Calculated properties

Y2Ga3Al3 [Pmmm]; r²SCAN; hyperbolic bandwidth 0.00 eV; absorptive part ε_2 of the interband dielectric function averaged from 800 to 2500 nm 18
orthorhombic PdPt₈In₂ [Immm]; r²SCAN; hyperbolic bandwidth 0.00 eV; absorptive part ε_2 of the interband dielectric function averaged from 800 to 2500 nm 57
Mg2Zn3Sn [P63/mmc]; r²SCAN; hyperbolic bandwidth 0.00 eV; absorptive part ε_2 of the interband dielectric function averaged from 800 to 2500 nm 39
orthorhombic Mg₅Pd₆Zn [Immm]; r²SCAN; hyperbolic bandwidth 0.00 eV; absorptive part ε_2 of the interband dielectric function averaged from 800 to 2500 nm 12